Computed values

compound  symmetry  functional  average distance between K and its 18 nearest neighbours [Å]  average distance between Cs and its 18 nearest neighbours [Å]
CsKAg2ZrS4  P2  DFT-r2SCAN  3.920  3.956